{"formula": "m-HfO2", "case": "N dopant on an O site paired with a Nb dopant on a Hf site, charge -1, spin 1/2, on the O site with 4 Hf at a mean 2.20 Å, about C1 symmetry, nucleus: Hf with 7 O at 2.05 to 2.25 Å, 3.44 Å from the atom with the most spin", "xc": "DD-PBE0 on HSE06 geometries", "remark": "hardly checked against measurements for such a metal; the isotropic part lacks core polarization", "A_iso(¹⁷⁷Hf) [MHz]": 14.1, "¹⁷⁷Hf dipolar HFC A_dip (A∥ = A_iso + 2A_dip) [MHz]": -0.30}
{"formula": "HfZrO4", "sg": "Pc", "case": "Co on Hf's site, polar orthorhombic phase, Hf and Zr in alternate (001) planes, charge -2, spin 3/2, about C1 symmetry, nucleus: Hf with 7 O at 2.04 to 2.30 Å, 3.71 Å from the atom with the most spin", "xc": "HSE06", "remark": "hardly checked against measurements for such a metal; the isotropic part lacks core polarization", "A_iso(¹⁷⁷Hf) [MHz]": 0.81, "¹⁷⁷Hf dipolar HFC A_dip (A∥ = A_iso + 2A_dip) [MHz]": 0.11}